Simulation summary

We ran r2SCAN+rVV10 on a neutral In-site vacancy in tetragonal In₂TeS₄ (#87) and found that its vacancy-induced change in total magnetic moment is 1 Bohr magnetons. When PdPt7 (Fm-3m) is calculated with r2SCAN, the magnetic moment per atom is 0.00 μB/atom. We ran HISS on chalcopyrite copper gallium disulfide and found that its band gap calculated with HISS is 2.72 eV and its computed HISS minimum direct gap minus fundamental gap is 0.00 eV. In the lab, it shows a band gap of 2.38 eV (chalcopyrite, 298 K). We ran the study of doping limits (r2SCAN+rVV10, against HSE06's band edges) on cubic cadmium aluminum selenide (CdAl₂Se₄) (#227) and found that its CBM energy minus n-type Fermi-level pinning energy is 0.17 eV, its Fermi-level limit for hole doping, measured upward from the top of the valence band is 0.94 eV and its lower of the two doping limits, each measured into the gap from its band edge is 0.17 eV. When O-site Br in rhombohedral Ba₃W₂O₉ (#167) is calculated with the study of a defect in HSE06 (with r2SCAN's lattice and size correction), the HSE06 donor charge transition level below the conduction band minimum is 1.57 eV, the HSE06 defect acceptor level above the VBM is 3.96 eV and the distance of the deepest charge transition level from the closer band edge, calculated with HSE06 is 1.57 eV. When orthorhombic Cu₈Ge (#63) is calculated with r2SCAN+rVV10, for its lowest face, the surface formation energy per unit area is 1.51 J/m2 and the electron work function is 4.82 eV. We ran G0W0 from r2SCAN on orthorhombic BaGa₂B₂O₇ (#63) and found that its computed Eg^QP (G₀W₀) is 7.18 eV. We ran the study of a defect in HSE06 (with r2SCAN's lattice and size correction) on Nb on W's site in WO3 (Pnma) and found that its HSE06 donor charge transition level below the conduction band minimum is 2.06 eV, its HSE06 defect acceptor level above the VBM is 1.04 eV and its distance of the deepest charge transition level from the closer band edge, calculated with HSE06 is 1.04 eV. When a (101̄1)-oriented surface of hexagonal HfTaPd₆ (#194) is calculated with r2SCAN, the surface energy is 1.98 J/m2. We ran r2SCAN on orthorhombic GdMn₂O₅ and found that its theoretical density is 6.50 g/cm^3, its energy relative to the most stable decomposition products is -73 meV/atom and its cohesive energy is 5.78 eV/atom. Experiment gives it a density of 6.46 g/cm³ (X-ray). When a (101̄4)-oriented surface of rhombohedral HfNbC₂ (#166) is calculated with r2SCAN, the surface energy is 1.67 J/m2. We ran PBEsol on Ni6SiB2 (Immm) and found that its shear modulus G is 87 GPa and its Young's modulus is 234 GPa.